r2SCAN+U run on NiMn2O6 in P-31m, trigonal, T/K = 600 finished: κph = 6.7 W/m·K, κ_lat without phonon-isotope scattering = 6.7 W/m·K, phonon thermal conductivity κph in grains of size 100 nm = 5.3 W/m·K, phonon thermal diffusivity = 1.7 mm²/s, constant-volume heat capacity = 4.03 MJ/(m³ K), heat-capacity-weighted anharmonic linewidth-to-frequency ratio in percent = 2.5
r²SCAN run on Ca2MgS3 in P-3m1, trigonal finished: average on-site harmonic force constant for calcium = 98 N/m, average on-site harmonic force constant for magnesium = 60 N/m, average on-site harmonic force constant for sulfur = 99 N/m
r²SCAN run on KCr3S5 in C2/m, monoclinic, T/K = 300 finished: a-axis phonon thermal conductivity κph = 2.6 W/m·K, LTC along the b-axis = 11 W/m·K, c-axis lattice thermal conductivity = 4.8 W/m·K
r2SCAN with spin–orbit coupling run on LiSi2N3 in Cmc21, electrons finished: maximum PF/τ at room temperature = 33 ×10¹⁰ W/(m K² s), maximum PF/τ at 600 K = 76 ×10¹⁰ W/(m K² s), maximum PF/τ at 900 K = 110 ×10¹⁰ W/(m K² s)
r²SCAN run on Sr3WN4 in Pmn2_1, orthorhombic finished: dω/dP of the highest-frequency phonon = 5.0 cm-1/GPa, Grüneisen constant of the highest-frequency vibration = 0.42, lowest Grüneisen parameter among modes from 50 cm-1 upward = -2.3, volumetric elastic modulus = 74 GPa
r2SCAN+rVV10 run on SrSe2 in I4/mcm, tetragonal, T/K = 600 finished: phonon frequency at which cumulative κ_lat reaches 50% of the total = 60 cm⁻¹, phonon frequency at which cumulative κ_lat reaches 90% of the total = 114 cm⁻¹
r2SCAN+U and HSE06 run on Na2CoSi4O10 in P-1, triclinic finished: wavenumber of the highest-lying longitudinal polar phonon = 1186 cm⁻¹
r²SCAN run on CoPS in Pbca finished: u_rms(S) along a at 298 K = 0.055 Å, rms vibrational amplitude of S in the b direction at 298 K = 0.057 Å, r.m.s. amplitude of thermal vibration of S along the c-axis at T = 298 K = 0.059 Å
r2SCAN+U run on NaFe(SeO4)2 in C2/m, monoclinic finished: largest phonon frequency in the Brillouin zone = 991 cm⁻¹, highest LO phonon frequency at Γ = 991 cm⁻¹, average phonon frequency = 388 cm⁻¹, θD (from mean phonon frequency) = 744 K, maximum phonon gap = 247 cm⁻¹, zero-point energy = 72.1 meV per atom
r²SCAN run on Li3Al(BO3)2 in P-1, triclinic finished: convex hull distance ΔE_hull = 16 meV per atom, cohesive energy per atom = 5.83 eV atom⁻¹, density = 2.41 g/cm³; vs observed: density 2.388 g/cm³ (calculated from X-ray cell, X-ray diffraction)
r2SCAN+U run on Zn4MnO5 in P3m1, trigonal, T/K = 300 finished: κph = 25 W/m·K, κ_lat without phonon-isotope scattering = 27 W/m·K, phonon thermal conductivity κph in grains of size 100 nm = 14 W/m·K, phonon thermal diffusivity = 9.1 mm²/s, constant-volume heat capacity = 2.76 MJ/(m³ K), heat-capacity-weighted anharmonic linewidth-to-frequency ratio in percent = 0.85
PBEsol with spin–orbit coupling run on YAu2 in I4/mmm, tetragonal finished: phonon cutoff energy = 24 meV